[r2SCAN+rVV10] β-Si₃N₄(0001) with OH and NH coverages of 6.0 and 6.0 nm⁻², band of the bend of NH bonded to two Si (mixed with the torsion of OH bonded to Si; the lower in wavenumber of 2 such; 2 modes per cell) at the reacting site before the step O-H* + HfCl4 → O-HfCl3* + HCl, cell area 1.5 nm² (remark: not checked against measurements): surface-normal component of the infrared intensity per cell = 5.4 km/mol
[r2SCAN on HSE06 geometries] orthorhombic HfO₂ (hafnium oxide) [Pca2₁], C dopant on an O site next to a C dopant on an O site, charge -1, spin 1/2, on the O site with 4 Hf at a mean 2.18 Å and the O site with 4 Hf at a mean 2.18 Å, about C1 symmetry, nucleus: Hf with 6 O at 2.04 to 2.26 Å and 1 C at 2.45 Å, 3.55 Å from the atom with the most spin, mean of 2 alike (remark: the electron may be partly the host's own): atomic spin population (Voronoi partitioning) = 0.068 electrons
[harmonic transition-state theory on r2SCAN+rVV10//rev-vdW-DF2] Si₂Cl₆* ⟶ SiCl₂SiCl₃* + Cl* on a 8.1 nm⁻² Cl-precovered, Si-terminated CoSi₂(111) surface, surface cell area 1.12 nm² (remark: the same calculation in rev-vdW-DF2 missed its lab check on clean surfaces' barriers; the saddle has no imaginary mode on a rigid slab; the surface itself rearranges; the layer rearranges into a higher form than its reference, and a lower one may exist; the saddle is mainly another motion than the bond's breaking; may be too fast, as any rise to the separated fragments isn't counted): log10 of the reactive sticking probability at 300 °C, assuming no blocking by the layer = -39.3
[G0W0@ωB97X-D3(BJ)//ωB97X-D3(BJ)] gaseous Te(OH)(OtBu), name: (tert-butoxo)(hydroxo)tellurium (remark: not checked against measurements): binding energy of occupied level 2, counted from the highest, with levels of like energy grouped = 10.4 eV, binding energy of occupied level 3, counted from the highest, with levels of like energy grouped = 10.8 eV, binding energy of occupied level 4, counted from the highest, with levels of like energy grouped = 12.1 eV, binding energy of occupied level 5, counted from the highest, with levels of like energy grouped = 12.6 eV, binding energy of occupied level 6, counted from the highest, with levels of like energy grouped = 13.0 eV, binding energy of occupied level 7, counted from the highest, with levels of like energy grouped = 13.1 eV
[HSE06] S on C's site near the interface of SiO2 on 4H-SiC(11-20), 2.2 Å into the 4H-SiC from interface 1 (remark: one site in one model; this method missed its lab check): +1/0 CTL referenced to the 4H-SiC VBM = 1.45 eV
[HSE06 on r2SCAN geometries] amorphous Ga-Zn oxide (Ga:Zn = 1:1), O atom (bonded to 2 Ga and 1 Zn; 2.72 Å from the defect) at an O vacancy holding one H (charge -1; as H on metal; the missing O was bonded to 2 Ga and 2 Zn; nearest metals Ga at 1.1 Å, Ga at 1.7 Å, Zn at 2.3 Å, Zn at 2.4 Å and Zn at 3.5 Å) (remark: such values missed their lab check; a learned potential made the glass; metals trap two of the electrons): ¹⁷O quadrupole coupling C_Q (eQV_zz/h) = 5.85 MHz
[HSE06] α-molybdenum ditelluride, Ge dopant on a Mo site (remark: not converged with the cell's size): trap level Et − Ev (1+/0) = 0.25 eV, trap depth Ec − Et (1+/0) = 0.95 eV, trap level Et − Ev (0/1-) = 0.63 eV, trap depth Ec − Et (0/1-) = 0.57 eV
[binary-encounter-Bethe (BEB) theory on G0W0 levels//ωB97X-D3(BJ)] gaseous NbF5(PH3), name: pentafluoro(phosphine)niobium (remark: not checked against measurements): total electron-impact ionization cross section at 200 eV = 12.4 Å², total electron-impact ionization cross section at 500 eV = 7.96 Å², total electron-impact ionization cross section at 1000 eV = 5.01 Å²